DFT results

Calculations on an ordered monolayer of the thiol C11H22S (R-SH → RS* + ½ H2, R = undec-10-enyl) on bare W(110) surface (surface density 4.72 molecules per nm², 1 in each cell) with rev-vdW-DF2 (remark: this kind of calculation missed its lab check; such changes were mostly too negative) yield an overlayer-induced change in work function ΔW of -1.89 eV.
Calculations on the reaction O-H* + MoO2Cl2 → O-MoO2Cl* + HCl (first ligand exchange) on hydroxylated wurtzite ZnO(0001) surface with a bridging OH density of 5.6 nm⁻² (1.08 nm² supercell) with rev-vdW-DF2//r²SCAN+rVV10 (remark: r2SCAN+rVV10 missed its lab check on barriers; a higher saddle may lie on the way; a more strongly bound state lies off this path; other bonds change too; the polar slab has an unscreened field) yield an E$_a$ from the adsorbed state of 1.35 eV and an overall kinetic barrier for reaction and desorption (largest cumulative climb between any state and a later one) of 1.35 eV.
With r²SCAN-D4/SMD//B3LYP-D4, we obtain for Si–O bond scission in aqueous Si(OSiH$_3$)(OH)$_2$-OSiH$_3$, a molecular model of SiO$_2$, by H2O with the aid of H$_3$PO$_4$ (1 M etchant, 3 more waters treated explicitly, associative channel) (remark: this method missed its lab check) an activation free energy at 25 °C (largest rise from the reactants or any earlier minimum) of 72.6 kJ/mol and a decadic logarithm of the Eyring–Polanyi rate per bond in s⁻¹ at 25 °C with etchant at 1 mol dm⁻³ of 0.1.
With r²SCAN on r²SCAN+rVV10 geometries, we obtain for reacted tricarbonyl(2,3-dimethylbutadiene)ruthenium (split into C8H10O2Ru (on Mo) and CO (on Mo)) on clean Mo(110) surface (adsorbate coverage of 0.89 per nm²) (remark: other products may be lower) a work function of the adsorbate-covered surface of 4.05 eV.